crystal & method & smallest bond length between C of the adsorbate and Rh of the surface [Å] & maximum C-H bond length within the adsorbate [Å] & longest C-C bond length in the adsorbate [Å] \\
\hline
CH$_{3}$CHCH$_{2}$* on Rh(211) & rev-vdW-DF2 & 2.13 & 1.13 & 1.50 \\